DFT results

VNbCSn (space group P-6m2), (11-20) surface, 7.9 Å film | HSE06 hybrid DFT | work function 3.91 eV
Ca5Mg4Y (space group P4/mmm, #123), (110) face, t_film = 8.2 Å | HSE06 hybrid DFT | work function 3.04 eV
Cr2ZrS4, (001) film, around 11 Å in thickness, indices relative to the ordered structure's axes, outermost S exchanged for Se | HSE06 hybrid DFT | work function 4.66 eV
Ba2Ag2CoO2Se2 (space group I4/mmm), (100) surface, 8.1 Å film | DFT (PBEsol) | work function 3.74 eV
half-Heusler TiNiSb, (110) face, t_film = 10.4 Å | DFT (PBEsol) | work function 4.42 eV
MnSi2, (001) film, about 15 Å thick, with Ge for the outermost Si | r2SCAN meta-GGA (remark: doubtful) | work function 4.96 eV
La2AgSn2, (100) film, about 8 Å thick (on the ordered crystal's own axes), with Ce for the outermost La | DFT (PBEsol) | work function 2.97 eV
RuB (space group P63/mmc), (10-10) surface, 9.8 Å film | r2SCAN+SOC | work function 5.09 eV